Calculated properties

compound; space group; system; method; result
Mg3ZrAu2; Pmc21; -; DFT-HSE06; density of states within about 0.4 eV of the Fermi level 0.417 states/eV per atom
KCaAs; P4/nmm; (100) face, film thickness 10.1 Å; DFT (LDA); ionization energy 3.45 eV